Simulation summary

1. tetragonal ordered Mg0.2Zn0.8Pt (P4/mmm, no. 123): SevenNet-0 (machine-learned potential) formation energy -0.61 eV/atom
2. trigonal KAgRuCl6 (P312, no. 149): PBEsol elastic constant C13 11.16 GPa, elastic constant C33 14.46 GPa, elastic constant C44 6.97 GPa, largest spin moment on one atom 1.119 μB, Poisson's ratio (Hill average) 0.339
3. CdZn2S2Se (Cm), Ag substituting for Cd (next to 4 S), 1 in 6: r²SCAN (remark: doubtful) net spin moment of the cell 0.182 μB, largest spin moment on one atom 0.027 μB
4. monoclinic K3AlO3 (C2/m, no. 12), neutral vacancy on the K sublattice (site 2 of 3), 28 atoms per supercell, pure elements as reference: HSE06 (remark: doubtful: it includes the strain energy of another functional's geometry) formation energy 3.54 eV